Simulation summary

formula; space group; theory; isotropic shear modulus μ (Hill approximation) [GPa]; modulus of elasticity (Hill average) [GPa]; stiffness matrix element C11 [GPa]; stiffness matrix element C12 [GPa]; stiffness matrix element C13 [GPa]; stiffness matrix element C33 [GPa]
Hf4Ti2CN5; P-3m1, #164; PET-OMAD-S (machine-learned potential); 144.1; 361.7; 460.0; 158.8; 110.4; 535.8